Computed values

bare θ-TaN(0001), ending in Ta, surface Ta atom (bonded to H and 3 N; level with the adsorbate-free surface's top heavy atom) beside reacted acetic acid (split into C2H3O (on Ta), O (on Ta) and H (on Ta)), coverage 1.12 per nm²
functional: PBEsol ΔSCF on r2SCAN+rVV10 geometries
remark: its lab check passed, but had no case like this; the surface is metastable, as it has a lower form; other products may be lower
tantalum 4f7/2 core-electron binding energy shift (ΔCEBE) from the same level in the substrate: -0.64 eV